Within ωB97M-V//r2SCAN+rVV10, the reaction Ti(acac)* + Hacac(g) → Ti(acac)2* + H* (on O) at a top Ti atom (originally bonded to 5 O) on adsorbate-free rutile-type TiO2(110) (1.15 nm² surface cell) (remark: not checked against measurements; a state may be metastable; crowded by its periodic images; sensitive to the slab's thickness) is found to have a reaction energy of the ligand's uptake of -0.41 eV.